Sn2S3 (R-3) | r2SCAN+rVV10 | ρ 4.438 g cm⁻³ | mean distance to the closest neighbouring atom 2.584 Å | unit-cell parameter a 6.565 Å | c 20.06 Å | avg. 1NN shell distance (Sn site) 2.602 Å; vs experimental value: Sn2S3 (ottemannite, Pnma): density 4.87 g/cm³ (synthetic)